Q: What does r2SCAN give for Pd5Pt2 (space group C2/m) ((001) in-plane biaxial strain of +1%)?
A: The DOS near EF (about ±0.2 eV) is 1.896 states/eV per atom, the strain energy is 1.720 meV atom⁻¹ and the average in-plane normal stress (+ tensile, − compressive) is 1.834 GPa.

Q: What does r2SCAN give for AgCuAu2Sn2 (space group Immm) (+2% uniaxial strain along [100])?
A: The DOS near EF (about ±0.2 eV) is 0.318 states/eV per atom, the strain energy is 1.547 meV atom⁻¹ and the uniaxial stress (+ tensile, − compressive) is 1.186 GPa.